{"compound": "Ag7Pb", "space_group": "Fm-3m", "method": "EAM (force field)", "bulk modulus [GPa]": 84}
{"compound": "cubic nickel magnesium arsenide (NiMgAs)", "space_group": "F-43m", "system": "using the NiZnAs cell parameters", "method": "DFT-PBEsol", "bulk modulus [GPa]": 136}
{"compound": "rhombohedral ordered AlAs0.4Sb0.6", "space_group": "R-3m", "method": "PET-OMAD-S (machine-learned potential)", "bulk modulus [GPa]": 67}
{"compound": "cubic lead aluminum niobium oxide (Pb2AlNbO6)", "space_group": "Fm-3m", "method": "DFT-PBEsol", "bulk modulus [GPa]": 186}
{"compound": "monoclinic Au2CdSiS2Se2", "space_group": "C2", "method": "DFT-PBEsol", "bulk modulus [GPa]": 41}
{"compound": "monoclinic mercury aluminum gallium telluride (Hg2Al3GaTe8)", "space_group": "C2", "method": "PET-OMAD-S (machine-learned potential)", "bulk modulus [GPa]": 29}
{"compound": "tetragonal Sc5Sb4Se", "space_group": "I4/m", "method": "PET-OMat-S (machine-learned potential)", "bulk modulus [GPa]": 67}
{"compound": "Ga4B3N7", "space_group": "R3m", "method": "DFT-PBEsol", "bulk modulus [GPa]": 235}
{"compound": "tetragonal Zr3Au2In intermetallic", "space_group": "P4/mmm", "method": "PET-MAD-S 1.6 (machine-learned potential)", "bulk modulus [GPa]": 103}
{"compound": "Pd5Ag2Bi", "space_group": "I4/mmm", "method": "PET-MAD-S 1.6 (machine-learned potential)", "bulk modulus [GPa]": 128}
{"compound": "orthorhombic lanthanum palladium gallium silicide (LaPdGaSi)", "space_group": "Cmcm", "method": "DFT-HSE06", "bulk modulus [GPa]": 98}
{"compound": "Mn2CoFe3", "space_group": "Cmmm", "method": "MEAM (force field)", "bulk modulus [GPa]": 174}
{"compound": "tetragonal niobium nickel silicide (NbNiSi)", "space_group": "P4/nmm", "method": "SevenNet-0 (machine-learned potential)", "bulk modulus [GPa]": 197}
{"compound": "trigonal Mn6CAs2", "space_group": "P-31m", "system": "pressure: 10 GPa", "method": "MACE-MPA-0 (machine-learned potential)", "bulk modulus [GPa]": 205}
{"compound": "tetragonal tantalum ruthenium silicide (Ta2RuSi2)", "space_group": "P4/mbm", "method": "DFT-PBEsol", "bulk modulus [GPa]": 233}
{"compound": "tetragonal TiFe2Ga intermetallic", "space_group": "P4/mmm", "method": "rVV10", "bulk modulus [GPa]": 181}